Relaxed structures from a DFT study of Pt on Zn's site in Zn4SeS3 (P-43m)

They can include metastable forms and reference structures, such as a clean host or a free molecule. Learned potentials proposed many of the starting structures, and made any amorphous part.

A periodic cell (PtS18Se6Zn23, charge -1, atomic moments summing to 0.8 μB), relaxed in r2SCAN with forces of up to 0.23 eV/Å left:
48
Lattice="-5.4591 -5.4591 5.4591 -5.4591 5.4591 5.4591 -5.4591 0 -10.9182" pbc="T T T"
Zn -6.876 1.396 -6.857
S -8.149 -2.704 -5.596
Se -5.446 -0.02 -5.48
S -8.205 2.713 -5.458
Se -10.856 -5.413 -5.419
Zn -6.886 -1.438 -4.125
Zn -9.514 1.37 -4.082
Zn -12.274 4.077 -4.086
Pt -9.375 -3.947 -3.949
S -10.892 2.712 -2.771
S -11.034 -2.717 -2.709
S -8.198 -0.046 -2.748
S -2.706 -0.028 -2.729
S -5.439 2.666 -2.735
Zn -9.574 -1.453 -1.437
Zn -14.98 -1.375 -1.378
Zn -4.062 -1.428 -1.421
Zn -12.305 1.407 -1.442
Zn -6.871 1.351 -1.414
Zn -9.5 4.018 -1.402
S -8.193 -2.766 -0.035
Se -10.934 -0.021 -0.015
Se -5.454 -0.027 -0.007
S -8.181 2.673 0.019
Zn -9.499 -4.101 1.379
Zn -12.307 -1.441 1.403
Zn -6.881 -1.43 1.366
Zn -9.54 1.357 1.394
Zn -4.058 1.398 1.39
Zn -6.849 4.034 1.387
S -5.476 -2.731 2.704
S -8.191 -0.028 2.721
S -2.724 0.002 2.688
S -10.931 2.708 2.709
S -5.455 2.721 2.738
S -13.6 -0.134 2.762
Zn -9.532 -1.426 4.045
Zn -4.043 -1.397 4.016
Zn -12.343 1.341 4.009
Zn -6.818 -4.084 4.077
Zn -6.86 1.377 4.057
S -8.202 -2.75 5.43
Se -5.464 -0.03 5.441
S -8.179 2.725 5.448
Se -10.909 -0.013 5.454
Zn -6.886 -1.413 6.857
Zn -9.521 1.402 6.856
S -8.204 0.003 8.17

A periodic cell (PtS18Se6Zn23, charge -1, atomic moments summing to 0.8 μB), relaxed in r2SCAN with forces of up to 0.22 eV/Å left:
48
Lattice="-5.4591 -5.4591 5.4591 -5.4591 5.4591 5.4591 -5.4591 0 -10.9182" pbc="T T T"
Zn -6.812 1.418 -6.894
S -8.191 -2.545 -5.587
S -8.199 2.716 -5.488
Se -10.872 -5.417 -5.436
Se -5.487 0.013 -5.413
Zn -9.53 1.409 -4.071
Zn -12.272 -1.444 -4.043
Zn -6.928 -1.41 -4.018
Pt -8.937 -3.892 -3.834
S -10.835 -2.755 -2.754
S -5.457 -2.708 -2.717
S -8.227 0.026 -2.698
S -2.743 0.003 -2.733
S -10.964 2.701 -2.738
S -5.475 2.727 -2.714
Zn -6.976 -3.991 -1.471
Zn -9.586 -1.377 -1.387
Zn -4.06 -1.393 -1.39
Zn -12.405 1.414 -1.404
Zn -6.877 1.403 -1.388
Zn -9.634 3.949 -1.288
S -8.229 -2.69 0.019
Se -10.999 0.016 0.031
Se -5.476 -0.002 0.006
S -8.207 2.681 0.061
Zn -9.525 -4.048 1.409
Zn -12.391 -1.418 1.428
Zn -6.875 -1.407 1.411
Zn -9.556 1.37 1.438
Zn -4.062 1.433 1.368
Zn -6.863 4.087 1.383
S -5.47 -2.729 2.716
S -8.206 -0.011 2.749
S -2.715 0.053 2.67
S -5.477 2.732 2.703
S -13.659 -0.192 2.947
Zn -4.098 -1.3 3.962
Zn -6.873 1.42 4.049
Zn -6.829 -4.11 4.086
Zn -9.552 -1.388 4.089
Zn -4.127 4.079 4.077
S -8.183 -2.719 5.441
Se -10.948 0.046 5.446
Se -5.483 0.017 5.447
S -8.193 2.733 5.459
Zn -6.818 4.106 6.797
Zn -9.515 1.389 6.858
S -8.198 -0.037 8.171

A periodic cell (PtS18Se6Zn23, charge +2), relaxed in HSE06 with forces of up to 0.11 eV/Å left:
48
Lattice="-5.4591 -5.4591 5.4591 -5.4591 5.4591 5.4591 -5.4591 0 -10.9182" pbc="T T T"
Zn -6.875 -1.383 -9.446
Zn -7.026 1.296 -6.705
S -8.038 -2.889 -5.554
Se -10.905 -0.069 -5.442
Se -5.466 -0.016 -5.438
S -8.246 2.751 -5.409
Se -10.827 -5.313 -5.342
Zn -9.519 1.344 -4.052
Pt -9.521 -3.744 -4.032
Zn -6.805 -1.442 -4.024
S -10.867 2.751 -2.774
S -8.19 -0.069 -2.747
S -2.698 -0.001 -2.697
S -5.505 2.752 -2.749
S -11.063 -2.867 -2.598
Zn -12.172 1.296 -1.552
Zn -6.813 -3.981 -1.386
Zn -9.472 -1.452 -1.378
Zn -14.929 -1.369 -1.399
Zn -4.039 -1.386 -1.371
Zn -6.866 1.38 -1.418
Zn -9.546 4.095 -1.412
S -8.177 2.774 -0.058
S -8.187 -2.763 0.024
Se -10.87 -0.023 -0.034
Se -5.469 0.005 0
Zn -12.298 -1.382 1.338
Zn -9.525 -4.063 1.441
Zn -6.857 -1.389 1.398
Zn -9.463 1.406 1.368
Zn -4.116 1.402 1.434
Zn -6.856 4.064 1.396
S -13.733 0.167 2.594
S -5.453 -2.761 2.703
S -8.173 0.007 2.729
S -10.855 2.719 2.725
S -2.781 -0.031 2.766
S -5.465 2.781 2.789
Zn -6.905 -3.974 4.03
Zn -9.531 -1.391 4.025
Zn -4.094 -1.469 4.051
Zn -6.84 1.377 4.078
Se -10.938 -0.005 5.422
S -8.245 -2.752 5.46
S -8.124 2.763 5.471
Zn -6.918 -1.435 6.806
Zn -9.509 1.407 6.802
S -8.181 -0.016 8.147

A periodic cell (PtS18Se6Zn23, charge +1, net moment 3 μB), relaxed in HSE06:
48
Lattice="-5.4591 -5.4591 5.4591 -5.4591 5.4591 5.4591 -5.4591 0 -10.9182" pbc="T T T"
Zn -6.882 -1.419 -9.491
Zn -6.881 1.368 -6.838
S -8.173 -2.715 -5.471
Se -10.917 0.001 -5.459
Se -5.454 -0.003 -5.459
S -8.188 2.728 -5.462
Zn -9.516 1.391 -4.06
Pt -9.488 -4.035 -4.04
Zn -6.834 -1.381 -4.024
S -10.922 -2.722 -2.722
S -8.186 0.004 -2.73
S -2.72 -0.001 -2.72
S -10.917 2.73 -2.733
S -5.459 2.727 -2.727
Zn -6.832 -4.027 -1.379
Zn -14.951 -1.419 -1.423
Zn -9.48 -1.384 -1.379
Zn -4.059 -1.391 -1.393
Zn -12.295 1.369 -1.429
Zn -6.852 1.399 -1.394
Zn -9.539 4.029 -1.373
S -8.189 -2.737 0.007
Se -10.916 -0.002 -0.005
Se -5.46 -0.001 0.002
S -8.18 2.731 -0.001
Zn -9.513 -4.062 1.412
Zn -12.288 -1.429 1.374
Zn -6.861 -1.391 1.398
Zn -9.506 1.398 1.4
Zn -4.077 1.403 1.399
Zn -6.858 4.066 1.401
S -5.459 -2.737 2.719
S -13.637 -0.01 2.736
S -8.186 0.001 2.729
S -2.733 -0.001 2.729
S -10.905 2.728 2.727
S -5.464 2.739 2.737
Zn -6.882 -4.024 4.04
Zn -4.099 -1.382 4.031
Zn -9.519 -1.392 4.051
Zn -6.862 1.399 4.056
S -8.201 -2.733 5.459
Se -10.922 -0.004 5.452
S -8.179 2.736 5.456
Se -5.46 5.457 5.457
Zn -6.884 -1.384 6.82
Zn -9.521 1.403 6.84
S -8.191 -0.002 8.18

A periodic cell (PtS18Se6Zn23, net moment 2 μB), relaxed in HSE06:
48
Lattice="-5.4591 -5.4591 5.4591 -5.4591 5.4591 5.4591 -5.4591 0 -10.9182" pbc="T T T"
Zn -6.831 -1.367 -9.514
Zn -6.95 1.345 -6.769
S -8.049 -2.762 -5.586
Se -10.907 -0.058 -5.452
Se -10.866 -5.387 -5.409
Se -5.45 -0.011 -5.446
S -8.225 2.739 -5.422
Zn -6.837 -1.439 -4.068
Zn -9.516 1.362 -4.06
Pt -9.507 -3.752 -4.042
S -10.876 2.738 -2.767
S -8.192 -0.051 -2.738
S -2.72 -0.006 -2.72
S -5.483 2.736 -2.739
S -11.054 -2.755 -2.595
Zn -12.228 1.345 -1.493
Zn -6.868 -4.066 -1.413
Zn -14.976 -1.367 -1.375
Zn -9.525 -1.438 -1.385
Zn -4.05 -1.403 -1.389
Zn -6.87 1.38 -1.416
Zn -9.51 4.095 -1.429
S -8.182 -2.747 0.01
Se -10.899 -0.008 0.002
Se -5.462 0.001 -0.001
S -8.186 2.74 -0.025
Zn -9.522 -4.059 1.413
Zn -12.342 -1.364 1.401
Zn -6.859 -1.4 1.398
Zn -9.504 1.406 1.392
Zn -4.073 1.408 1.407
Zn -6.856 4.053 1.397
S -5.463 -2.744 2.717
S -8.182 0.001 2.731
S -2.749 -0.01 2.727
S -13.693 0.071 2.676
S -10.899 2.717 2.74
S -5.458 2.743 2.756
Zn -9.528 -1.403 4.047
Zn -4.046 -1.443 4.044
Zn -6.851 -4.065 4.067
Zn -6.839 1.377 4.078
S -8.205 -2.742 5.447
Se -10.923 -0.004 5.448
S -8.156 2.74 5.465
Zn -9.514 1.405 6.841
Zn -6.879 -1.438 6.864
S -8.194 -0.009 8.166

A periodic cell (PtS18Se6Zn23, charge -1, net moment 1 μB), relaxed in HSE06:
48
Lattice="-5.4591 -5.4591 5.4591 -5.4591 5.4591 5.4591 -5.4591 0 -10.9182" pbc="T T T"
Zn -6.787 -1.334 -9.518
Zn -6.934 1.322 -6.774
S -8.043 -2.71 -5.656
Se -10.831 -5.33 -5.378
Se -5.44 -0.047 -5.446
S -8.208 2.726 -5.42
Pt -9.684 -3.397 -4.228
Zn -6.861 -1.469 -4.076
Zn -9.516 1.372 -4.06
S -10.872 2.729 -2.752
S -8.195 -0.055 -2.737
S -2.717 -0.024 -2.726
S -5.445 2.691 -2.73
S -11.115 -2.715 -2.59
Zn -12.226 1.329 -1.475
Zn -9.542 -1.469 -1.406
Zn -4.056 -1.414 -1.395
Zn -6.868 1.366 -1.413
Zn -9.447 4.066 -1.419
Zn -14.972 -1.334 -1.333
S -8.178 -2.764 -0.003
Se -10.899 -0.039 0.019
Se -5.458 -0.008 0.006
S -8.169 2.694 0.022
Zn -9.511 -4.087 1.392
Zn -6.876 -1.411 1.388
Zn -9.524 1.385 1.407
Zn -4.063 1.418 1.406
Zn -6.836 4.045 1.401
Zn -12.34 -1.391 1.462
S -5.483 -2.742 2.709
S -13.652 -0.025 2.724
S -8.183 -0.006 2.741
S -2.754 -0.004 2.711
S -10.915 2.701 2.754
S -5.438 2.75 2.766
Zn -4.071 -1.433 4.042
Zn -12.353 1.317 4.026
Zn -6.829 -4.101 4.082
Zn -9.53 -1.415 4.056
Zn -6.844 1.402 4.074
S -8.202 -2.75 5.435
Se -10.896 -0.002 5.47
Se -5.462 -0.022 5.455
S -8.151 2.757 5.474
Zn -6.877 -1.433 6.847
Zn -9.504 1.422 6.858
S -8.198 0 8.166

A periodic cell (PtS18Se6Zn23, charge -2), relaxed in HSE06:
48
Lattice="-5.4591 -5.4591 5.4591 -5.4591 5.4591 5.4591 -5.4591 0 -10.9182" pbc="T T T"
Zn -6.798 -1.337 -9.575
Zn -6.848 1.391 -6.863
S -8.161 -2.689 -5.593
S -8.22 2.716 -5.485
Se -10.828 -5.346 -5.358
Se -5.522 -0.041 -5.406
Zn -9.528 1.413 -4.068
Zn -7.004 -1.537 -3.987
Zn -12.335 -1.419 -4.028
Pt -8.955 -3.665 -3.6
S -10.942 2.708 -2.752
S -10.994 -2.719 -2.706
S -8.207 0.037 -2.709
S -2.71 0.005 -2.727
S -5.441 2.701 -2.729
Zn -7.106 -3.913 -1.636
Zn -9.536 -1.463 -1.466
Zn -4.026 -1.383 -1.383
Zn -12.343 1.38 -1.417
Zn -6.868 1.416 -1.396
Zn -9.585 4.028 -1.357
S -8.218 -2.699 0.05
Se -10.928 -0.014 -0.006
Se -5.463 0.005 0.01
S -8.199 2.7 0.039
Zn -9.532 -4.101 1.382
Zn -12.331 -1.431 1.382
Zn -6.872 -1.397 1.422
Zn -9.546 1.372 1.411
Zn -4.056 1.429 1.397
Zn -6.843 4.093 1.359
S -5.481 -2.73 2.725
S -2.74 0.013 2.691
S -5.475 2.746 2.722
S -10.857 2.757 2.747
S -13.636 -0.208 2.792
S -8.196 0.002 2.758
Zn -4.054 -1.389 4.032
Zn -6.812 -4.111 4.119
Zn -9.579 -1.369 4.088
Zn -6.856 1.412 4.074
Zn -4.138 4.124 4.121
S -8.211 -2.713 5.434
Se -11.008 0.091 5.383
Se -5.472 -0.016 5.461
S -8.185 2.734 5.479
Zn -9.567 1.382 6.836
S -8.242 -0.006 8.169

A periodic cell (PtS18Se6Zn23, charge +4), relaxed in HSE06 with forces of up to 0.14 eV/Å left:
48
Lattice="-5.4591 -5.4591 5.4591 -5.4591 5.4591 5.4591 -5.4591 0 -10.9182" pbc="T T T"
Zn -6.974 1.269 -6.762
S -8.21 2.724 -5.457
Se -10.851 -5.371 -5.368
S -8.237 -2.791 -5.394
Se -10.922 -0.007 -5.439
Se -5.462 -0.016 -5.448
Pt -9.462 -4.029 -3.99
Zn -9.526 1.372 -4.045
Zn -6.801 -1.355 -3.933
S -10.881 -2.797 -2.779
S -8.193 0.006 -2.72
S -2.713 -0.016 -2.686
S -10.932 2.729 -2.728
S -5.478 2.712 -2.704
Zn -12.249 1.274 -1.5
Zn -4.068 -1.382 -1.367
Zn -6.847 1.386 -1.362
Zn -6.771 -3.945 -1.316
Zn -9.401 -1.359 -1.326
Zn -9.601 3.945 -1.295
S -8.216 -2.77 0.031
Se -10.919 -0.015 -0.003
Se -5.482 -0.022 0.017
S -8.171 2.732 0.005
Zn -12.214 -1.526 1.312
Zn -6.881 -1.391 1.404
Zn -9.468 1.388 1.412
Zn -4.149 1.399 1.415
Zn -6.871 4.072 1.413
Zn -9.519 -4.08 1.467
Zn -1.502 -1.478 1.5
S -5.471 -2.772 2.706
S -13.682 0.035 2.692
S -8.19 -0.017 2.741
S -2.769 -0.015 2.735
S -10.884 2.716 2.722
S -5.493 2.759 2.772
Zn -6.975 -3.937 3.986
Zn -9.536 -1.386 4.039
Zn -4.215 -1.352 3.973
Zn -6.886 1.388 4.05
Zn -3.986 3.986 3.983
Se -10.948 -0.022 5.44
S -8.254 -2.757 5.479
S -8.162 2.745 5.452
Zn -6.976 -1.342 6.728
Zn -9.541 1.411 6.79
S -8.224 -0.006 8.162

A periodic cell (PtS18Se6Zn23, charge -3, net moment 1 μB), relaxed in HSE06:
48
Lattice="-5.4591 -5.4591 5.4591 -5.4591 5.4591 5.4591 -5.4591 0 -10.9182" pbc="T T T"
Zn -6.797 -1.333 -9.557
Zn -6.884 1.325 -6.83
S -8.145 -2.742 -5.67
S -8.233 2.718 -5.51
Se -10.827 -5.352 -5.352
Se -5.551 -0.099 -5.373
Se -10.911 -0.03 -5.442
Zn -4.096 1.331 -4.07
Zn -9.524 1.462 -4.055
Zn -7.085 -1.612 -3.858
Pt -8.918 -3.336 -3.458
S -11.145 -2.755 -2.709
S -2.705 0.007 -2.701
S -8.168 0.184 -2.697
S -10.965 2.71 -2.743
Zn -7.166 -3.838 -1.686
Zn -9.352 -1.611 -1.629
Zn -3.997 -1.395 -1.365
Zn -12.311 1.313 -1.428
Zn -6.855 1.519 -1.385
Zn -9.567 4.032 -1.375
Se -10.852 -0.102 -0.083
Se -5.475 0.009 -0.004
S -8.197 2.73 0.072
S -8.193 -2.722 0.159
Zn -12.329 -1.42 1.355
Zn -9.554 1.338 1.374
Zn -4.066 1.421 1.387
Zn -6.843 4.11 1.379
Zn -6.864 -1.385 1.454
S -10.877 -2.724 2.716
S -5.485 -2.741 2.732
S -13.685 -0.211 2.716
S -2.775 -0.007 2.682
S -5.476 2.742 2.724
S -8.178 0.02 2.77
S -10.763 2.732 2.766
Zn -4.05 -1.428 4.031
Zn -6.806 -4.116 4.129
Zn -9.58 -1.344 4.073
Zn -6.839 1.406 4.096
Zn -4.143 4.126 4.111
S -8.24 -2.721 5.404
Se -11.034 0.093 5.364
S -8.168 2.724 5.504
Zn -9.591 1.376 6.822
Zn -6.922 -1.43 6.861
S -8.267 -0.014 8.139

A periodic cell (PtS18Se6Zn23, charge +3, net moment 1 μB), relaxed in HSE06 with forces of up to 0.11 eV/Å left:
48
Lattice="-5.4591 -5.4591 5.4591 -5.4591 5.4591 5.4591 -5.4591 0 -10.9182" pbc="T T T"
Zn -6.932 -1.445 -9.425
Zn -7.003 1.281 -6.741
S -8.135 -2.851 -5.451
Se -10.922 -0.033 -5.435
Se -5.466 -0.018 -5.448
S -8.229 2.733 -5.436
Se -10.862 -5.363 -5.349
Pt -9.504 -3.929 -3.996
Zn -6.802 -1.393 -3.967
Zn -9.528 1.361 -4.045
S -10.994 -2.823 -2.698
S -8.196 -0.029 -2.732
S -2.71 -0.012 -2.687
S -10.909 2.736 -2.741
S -5.487 2.718 -2.721
Zn -12.223 1.284 -1.512
Zn -14.93 -1.426 -1.429
Zn -9.442 -1.408 -1.36
Zn -4.057 -1.387 -1.363
Zn -6.861 1.378 -1.385
Zn -9.567 4.016 -1.355
Zn -6.795 -3.968 -1.35
S -8.207 -2.768 0.024
Se -10.897 -0.023 -0.015
Se -5.481 -0.013 0.013
S -8.177 2.749 -0.021
Zn -12.248 -1.473 1.328
Zn -6.879 -1.394 1.405
Zn -9.472 1.395 1.394
Zn -4.14 1.395 1.431
Zn -6.868 4.065 1.409
Zn -9.521 -4.077 1.452
S -13.683 0.076 2.637
S -5.472 -2.767 2.714
S -8.19 -0.007 2.737
S -10.871 2.718 2.731
S -2.782 -0.032 2.757
S -5.487 2.764 2.784
Zn -6.948 -3.958 4.017
Zn -9.54 -1.392 4.036
Zn -4.164 -1.415 4.028
Zn -6.871 1.379 4.069
Se -10.949 -0.017 5.437
S -8.26 -2.758 5.475
S -8.156 2.745 5.468
Zn -6.969 -1.376 6.765
Zn -9.538 1.407 6.806
S -8.217 -0.008 8.169

A periodic cell (PtS18Se6Zn23, charge +2, net moment 2 μB), relaxed in HSE06 with forces of up to 0.11 eV/Å left:
48
Lattice="-5.4591 -5.4591 5.4591 -5.4591 5.4591 5.4591 -5.4591 0 -10.9182" pbc="T T T"
Zn -6.88 -1.397 -9.454
Zn -6.948 1.322 -6.774
S -8.183 -2.799 -5.519
Se -10.91 -0.017 -5.453
Se -10.872 -5.332 -5.423
Se -5.471 -0.027 -5.447
S -8.202 2.745 -5.442
Zn -9.517 1.377 -4.059
Pt -9.472 -3.975 -4.023
Zn -6.836 -1.417 -4.006
S -10.971 -2.804 -2.732
S -8.196 -0.028 -2.739
S -2.711 0 -2.709
S -5.472 2.724 -2.726
S -10.894 2.75 -2.742
Zn -12.233 1.322 -1.495
Zn -14.914 -1.398 -1.425
Zn -9.465 -1.416 -1.377
Zn -4.055 -1.384 -1.386
Zn -6.86 1.386 -1.4
Zn -9.533 4.029 -1.353
Zn -6.803 -4.004 -1.349
S -8.202 -2.757 0.016
Se -10.902 -0.021 -0.019
Se -5.466 0.001 0.002
S -8.169 2.734 -0.004
Zn -9.529 -4.072 1.43
Zn -12.273 -1.429 1.374
Zn -6.875 -1.381 1.389
Zn -9.486 1.394 1.393
Zn -4.108 1.418 1.406
Zn -6.854 4.07 1.402
S -5.462 -2.737 2.69
S -13.637 0.018 2.736
S -8.18 0.007 2.734
S -2.756 0.001 2.734
S -10.89 2.717 2.729
S -5.461 2.773 2.775
Zn -6.92 -3.963 4
Zn -9.531 -1.383 4.035
Zn -4.131 -1.391 4.006
Zn -6.853 1.395 4.065
S -8.231 -2.735 5.453
Se -10.913 -0.005 5.456
S -8.138 2.771 5.46
Zn -6.907 -1.397 6.785
Zn -9.506 1.42 6.814
S -8.18 -0.003 8.155

A periodic cell (PtS18Se6Zn23, charge +1, net moment 1 μB), relaxed in HSE06:
48
Lattice="-5.4591 -5.4591 5.4591 -5.4591 5.4591 5.4591 -5.4591 0 -10.9182" pbc="T T T"
Zn -6.835 -1.341 -9.477
Zn -7.011 1.311 -6.708
S -8.053 -2.869 -5.602
Se -10.863 -5.284 -5.404
Se -10.901 -0.079 -5.441
Se -5.478 -0.037 -5.434
S -8.239 2.766 -5.402
Pt -9.538 -3.712 -4.072
Zn -9.516 1.351 -4.057
Zn -6.831 -1.481 -4.047
S -10.855 2.765 -2.775
S -8.2 -0.083 -2.748
S -2.72 -0.004 -2.72
S -5.504 2.747 -2.745
S -11.072 -2.861 -2.599
Zn -12.165 1.308 -1.549
Zn -6.825 -4.032 -1.374
Zn -9.505 -1.477 -1.384
Zn -4.042 -1.395 -1.381
Zn -14.948 -1.342 -1.38
Zn -6.874 1.372 -1.424
Zn -9.502 4.118 -1.42
S -8.188 -2.763 0.027
Se -10.879 -0.031 -0.023
Se -5.467 0.005 -0.004
S -8.178 2.753 -0.041
Zn -9.545 -4.065 1.424
Zn -6.864 -1.387 1.393
Zn -12.336 -1.339 1.399
Zn -9.479 1.401 1.375
Zn -4.102 1.411 1.422
Zn -6.853 4.058 1.398
S -5.461 -2.747 2.693
S -8.175 0.008 2.736
S -13.69 0.148 2.678
S -10.872 2.706 2.739
S -2.772 -0.017 2.752
S -5.457 2.772 2.788
Zn -6.9 -4.005 4.018
Zn -4.07 -1.472 4.041
Zn -9.537 -1.394 4.034
Zn -6.833 1.375 4.088
S -8.235 -2.747 5.447
Se -10.911 -0.003 5.455
S -8.12 2.77 5.475
Zn -6.891 -1.469 6.84
Zn -9.492 1.414 6.824
S -8.168 -0.019 8.148

A periodic cell (PtS18Se6Zn23, charge +3, net moment 1 μB), relaxed in DD-RSH-CAM with forces of up to 0.18 eV/Å left:
48
Lattice="-5.4591 -5.4591 5.4591 -5.4591 5.4591 5.4591 -5.4591 0 -10.9182" pbc="T T T"
Zn -6.933 -1.442 -9.423
Zn -7.01 1.276 -6.733
S -8.131 -2.863 -5.45
Se -10.92 -0.036 -5.432
Se -5.466 -0.018 -5.445
S -8.232 2.738 -5.432
Se -10.85 -5.353 -5.339
Pt -9.504 -3.914 -3.998
Zn -6.799 -1.393 -3.964
Zn -9.53 1.362 -4.045
S -10.995 -2.833 -2.692
S -8.198 -0.03 -2.734
S -2.705 -0.014 -2.681
S -10.906 2.742 -2.742
S -5.491 2.719 -2.719
Zn -12.217 1.277 -1.524
Zn -14.927 -1.423 -1.431
Zn -9.44 -1.409 -1.358
Zn -4.059 -1.388 -1.363
Zn -6.862 1.373 -1.386
Zn -9.567 4.022 -1.357
Zn -6.795 -3.96 -1.35
S -8.213 -2.773 0.029
Se -10.895 -0.022 -0.018
Se -5.483 -0.016 0.015
S -8.175 2.752 -0.026
Zn -12.248 -1.469 1.326
Zn -6.879 -1.399 1.405
Zn -9.466 1.393 1.389
Zn -4.147 1.395 1.436
Zn -6.868 4.064 1.408
Zn -9.522 -4.082 1.461
S -13.694 0.096 2.624
S -5.469 -2.772 2.71
S -8.189 -0.01 2.738
S -10.866 2.714 2.727
S -2.788 -0.032 2.759
S -5.49 2.768 2.79
Zn -6.946 -3.953 4.02
Zn -9.539 -1.395 4.037
Zn -4.164 -1.421 4.03
Zn -6.868 1.374 4.071
Se -10.955 -0.02 5.43
S -8.265 -2.762 5.48
S -8.15 2.748 5.463
Zn -6.967 -1.38 6.766
Zn -9.538 1.408 6.793
S -8.22 -0.006 8.161

A periodic cell (PtS18Se6Zn23, charge +2), relaxed in DD-RSH-CAM with forces of up to 0.24 eV/Å left:
48
Lattice="-5.4591 -5.4591 5.4591 -5.4591 5.4591 5.4591 -5.4591 0 -10.9182" pbc="T T T"
Zn -6.875 -1.376 -9.442
Zn -7.039 1.284 -6.691
S -8.026 -2.904 -5.562
Se -10.901 -0.081 -5.437
Se -5.465 -0.016 -5.431
S -8.251 2.757 -5.404
Se -10.812 -5.298 -5.324
Zn -9.519 1.34 -4.051
Pt -9.52 -3.709 -4.037
Zn -6.799 -1.448 -4.026
S -8.192 -0.08 -2.75
S -10.864 2.756 -2.777
S -2.694 -0.001 -2.692
S -5.513 2.756 -2.748
S -11.069 -2.884 -2.587
Zn -12.16 1.281 -1.567
Zn -6.815 -3.975 -1.389
Zn -9.475 -1.46 -1.375
Zn -14.926 -1.362 -1.398
Zn -4.039 -1.385 -1.368
Zn -6.87 1.374 -1.422
Zn -9.549 4.104 -1.415
S -8.175 2.78 -0.067
S -8.188 -2.768 0.03
Se -10.863 -0.024 -0.035
Se -5.471 0.007 0
Zn -12.301 -1.371 1.335
Zn -6.856 -1.39 1.398
Zn -9.456 1.409 1.362
Zn -4.124 1.406 1.44
Zn -6.856 4.064 1.395
Zn -9.527 -4.064 1.451
S -13.755 0.194 2.575
S -5.451 -2.766 2.698
S -8.172 0.008 2.728
S -10.848 2.715 2.725
S -2.79 -0.032 2.767
S -5.468 2.787 2.798
Zn -6.902 -3.971 4.034
Zn -9.531 -1.392 4.023
Zn -4.09 -1.481 4.052
Zn -6.836 1.37 4.082
Se -10.943 -0.006 5.415
S -8.251 -2.755 5.462
S -8.116 2.767 5.47
Zn -6.916 -1.448 6.812
Zn -9.51 1.408 6.79
S -8.184 -0.016 8.137

A periodic cell (PtS18Se6Zn23, charge +1, net moment 3 μB), relaxed in DD-RSH-CAM:
48
Lattice="-5.4591 -5.4591 5.4591 -5.4591 5.4591 5.4591 -5.4591 0 -10.9182" pbc="T T T"
Zn -6.883 -1.419 -9.489
Zn -6.879 1.368 -6.838
S -8.177 -2.718 -5.465
Se -10.916 0.003 -5.458
Se -5.455 -0.003 -5.458
S -8.187 2.728 -5.462
Zn -9.516 1.393 -4.061
Pt -9.493 -4.04 -4.045
Zn -6.833 -1.381 -4.021
S -10.916 -2.725 -2.725
S -8.186 0.006 -2.73
S -2.719 -0.001 -2.719
S -10.917 2.73 -2.732
S -5.46 2.728 -2.727
Zn -6.831 -4.025 -1.379
Zn -14.948 -1.419 -1.423
Zn -9.477 -1.383 -1.378
Zn -4.059 -1.391 -1.393
Zn -12.297 1.369 -1.428
Zn -6.851 1.399 -1.393
Zn -9.54 4.032 -1.374
S -8.19 -2.738 0.009
Se -10.915 -0.002 -0.006
Se -5.461 -0.001 0.002
S -8.18 2.733 -0.002
Zn -9.514 -4.063 1.415
Zn -12.288 -1.427 1.373
Zn -6.86 -1.393 1.398
Zn -9.505 1.397 1.398
Zn -4.079 1.403 1.401
Zn -6.858 4.066 1.4
S -5.457 -2.739 2.718
S -13.639 -0.003 2.733
S -8.186 0 2.729
S -2.735 0 2.731
S -10.903 2.728 2.726
S -5.464 2.74 2.739
Zn -6.882 -4.021 4.04
Zn -4.1 -1.383 4.032
Zn -9.519 -1.393 4.051
Zn -6.862 1.398 4.056
Se -10.923 -0.005 5.45
S -8.203 -2.734 5.461
S -8.178 2.737 5.455
Se -5.46 5.457 5.456
Zn -6.882 -1.385 6.819
Zn -9.521 1.401 6.837
S -8.19 -0.001 8.178

A periodic cell (PtS18Se6Zn23, net moment 2 μB), relaxed in DD-RSH-CAM:
48
Lattice="-5.4591 -5.4591 5.4591 -5.4591 5.4591 5.4591 -5.4591 0 -10.9182" pbc="T T T"
Zn -6.827 -1.364 -9.514
Zn -6.955 1.336 -6.764
S -8.043 -2.764 -5.592
Se -10.905 -0.063 -5.451
Se -10.861 -5.381 -5.403
Se -5.447 -0.011 -5.442
S -8.227 2.74 -5.421
Zn -6.833 -1.441 -4.069
Zn -9.516 1.36 -4.06
Pt -9.509 -3.743 -4.046
S -10.875 2.738 -2.767
S -8.193 -0.057 -2.739
S -2.72 -0.007 -2.72
S -5.488 2.738 -2.74
S -11.059 -2.757 -2.589
Zn -12.223 1.335 -1.498
Zn -6.869 -4.069 -1.413
Zn -14.976 -1.364 -1.372
Zn -9.526 -1.44 -1.382
Zn -4.05 -1.402 -1.387
Zn -6.872 1.377 -1.418
Zn -9.509 4.099 -1.432
S -8.181 -2.749 0.012
Se -10.896 -0.008 0.005
Se -5.462 0.003 -0.001
S -8.185 2.743 -0.029
Zn -9.522 -4.057 1.416
Zn -12.346 -1.359 1.401
Zn -6.859 -1.398 1.398
Zn -9.501 1.409 1.391
Zn -4.076 1.411 1.408
Zn -6.856 4.053 1.397
S -5.465 -2.745 2.715
S -8.182 0.003 2.732
S -2.753 -0.011 2.724
S -13.701 0.081 2.67
S -10.897 2.716 2.743
S -5.459 2.745 2.76
Zn -9.529 -1.403 4.046
Zn -4.045 -1.447 4.042
Zn -6.849 -4.068 4.068
Zn -6.837 1.375 4.081
S -8.207 -2.743 5.444
Se -10.923 -0.004 5.448
S -8.151 2.742 5.465
Zn -9.514 1.407 6.837
Zn -6.881 -1.442 6.864
S -8.196 -0.01 8.161
